Within DFT (PBE), Nb4Al3C6 (P63/mmc) (remark: doubtful: it includes the strain energy of another functional's geometry) is found to have an energy of formation of -0.38 eV/atom.
Within PET-MAD-S 1.6+D3(BJ) (machine-learned potential), Sc5GaN6 (#12) is found to have an energy of formation of -1.95 eV/atom.
Within DFT (PBEsol), Ba2PbBi2 (#36) is found to have an energy of formation of -0.69 eV/atom.
Within DFT (PBEsol), κ-AlCo3C (#221) (remark: doubtful: it includes the strain energy of another functional's geometry) is found to have an energy of formation of -0.26 eV/atom.
Within DFT (PBEsol), Ti2V2Si3Pd (#47) is found to have an energy of formation of -0.53 eV/atom.
Within SevenNet-0+D3(BJ) (machine-learned potential), wolframite-type ScTaO4 is found to have an energy of formation of -3.29 eV/atom.
Within DFT (PBE), MnFe2Co4Ni5 (#25) is found to have an energy of formation of -0.04 eV/atom.
WMoO2S2 (P-6m2) was studied in vdW-DF2, where its energy of formation equals -1.45 eV/atom.